Computed values

r2SCAN+rVV10 gives SiF4 precursor or reactant on an unpassivated β-Si3N4(0001) surface (coverage 0.67 per nm², reacted: split into SiF3 (on N and Si) and F (on Si), 1 Si-F bond opened) (remark: not checked against measurements; the surface is metastable, as it has a lower form; other products may be lower) an adsorption energy of the reacted state relative to the gas-phase molecule (negative if exothermic) of -4.08 eV.